Calculated properties

Within PBE, the Al₃As₄Ga₂Sb(112̄0) surface (R3m) (8.3 Å thick) is found to have a conduction band minimum below the vacuum level of 4.08 eV.
Within PBE, the rutile titanium dioxide(001) surface (P4₂/mnm) (4.4 Å thick) is found to have a conduction band minimum below the vacuum level of 4.06 eV. As measured, TiO2 (rutile, P42/mnm) has an electron affinity of 3.9 eV (approximate).
A (0001)-oriented slab of alumina (Al₂O₃) (slab thickness of about 13 Å) was studied in PBEsol, where its conduction band minimum below the vacuum level equals 1.69 eV.
Within PBE+D3, the (111) facet of magnesium phosphide (Mg₃P₂) (Pn3̄m) (7.0 Å thick) is found to have a conduction band minimum below the vacuum level of 2.49 eV.
Within PBE, the CGe₂Si₃(100) surface (Imm2) (3.6 Å thick) is found to have a conduction band minimum below the vacuum level of 4.20 eV.
Within LDA, the zinc-blende gallium antimonide(110) surface (F4̄3m) (17.3 Å thick) is found to have a conduction band minimum below the vacuum level of 4.12 eV. In the lab, the (110) surface of GaSb (F-43m) shows an electron affinity of 4.06 eV (single crystal, (110) face, photoelectric threshold minus gap).
the ordered Mg₀.₅Zn₀.₅O(112̄0) surface (P6̄m2) (5.2 Å thick) was studied in r²SCAN, where its conduction band minimum below the vacuum level equals 3.18 eV.
the Ga₃PSb₂(010) surface (Imm2) (6.2 Å thick) was studied in r²SCAN, where its conduction band minimum below the vacuum level equals 4.75 eV.
Within r2SCAN+D3(BJ), an atomically thin sheet of BrCl₃N₄Ti₄ (Fmm2) (2-layer-thick film) (remark: doubtful) is found to have a conduction band minimum below the vacuum level of 6.09 eV.
A sheet of PtTeSe was studied in PBEsol (remark: doubtful), where its conduction band minimum below the vacuum level equals 3.85 eV.
Within HSE06@PBE, the alpha-quartz germanium dioxide(0001) surface (7.6 Å thick) is found to have a conduction band minimum below the vacuum level of 5.08 eV.
An atomically thin sheet of AlBCO (P3m1) (3-layer-thick film) was studied in rev-vdW-DF2 (remark: doubtful), where its conduction band minimum below the vacuum level equals 3.20 eV.
Ti substituting for Bi in a sheet of BiBr3 (12.5% Ti) was studied in HSEsol, where its conduction band minimum below the vacuum level equals 4.47 eV.
Within vdW-DF-C09, a (110)-oriented slab of gallium phosphide (GaP) (~8 Å thick, outermost P replaced by As) is found to have a conduction band minimum below the vacuum level of 4.03 eV.
Within PBE, the Al₂BaSi₂(010) surface (Pnma) (4.3 Å thick) is found to have a conduction band minimum below the vacuum level of 3.20 eV.
An atomically thin sheet of bismuth sulfide (Bi₂S₃) (R3̄m) (3-layer-thick film) was studied in rev-vdW-DF2, where its conduction band minimum below the vacuum level equals 5.56 eV.
the NaPZn(100) surface (P4/nmm) (6.0 Å thick) was studied in PBEsol, where its conduction band minimum below the vacuum level equals 3.40 eV.
Within PBE, the AgBiCl₂S(100) surface (Cmcm) (8.0 Å thick) is found to have a conduction band minimum below the vacuum level of 4.58 eV.
Within HSEsol, the ordered Hf₀.₅Ti₀.₅Se₂(010) surface (Pc) (19.4 Å thick) is found to have a conduction band minimum below the vacuum level of 5.33 eV.
the O₆SnSr₂Ti(100) surface (I4/m) (8.5 Å thick) was studied in PBE0, where its conduction band minimum below the vacuum level equals 2.93 eV.
the LaOS(110) surface (Cmce) (10.7 Å thick) was studied in HSE06@PBE, where its conduction band minimum below the vacuum level equals 1.24 eV.
Within PBE+D3(BJ), an atomically thin sheet of skippenite (Bi₂Se₂Te) (R3̄m) (1L nanosheet) is found to have a conduction band minimum below the vacuum level of 4.72 eV.
The (11-20) surface of K2PtC2 (P-3m1) (5.1 Å film) was studied in HSE06@PBE, where its conduction band minimum below the vacuum level equals 0.62 eV.
the Cd₄PbS₅(010) surface (C2/m) (3.9 Å thick) was studied in WC, where its conduction band minimum below the vacuum level equals 3.53 eV.